At the optPBE-vdW level, La3Au2Ga2 in C2/m shows a calculated VBM–CBM gap of 0.00 eV. At the LDA level, β-GeS2 in P21/c shows a calculated VBM–CBM gap of 2.15 eV. Measurements on GeS2 (amorphous) find an optical gap of 3.15 eV. At the rVV10 level, NbMo2Te6 in C2/m shows a calculated VBM–CBM gap of 0.00 eV. According to GW (G₀W₀@HSE06), orthorhombic strontium lead telluride SrPb$_2$Te$_3$ in Immm, no. 71 (fixed SrSn$_2$Te$_3$ cell) has a calculated VBM–CBM gap of 1.60 eV.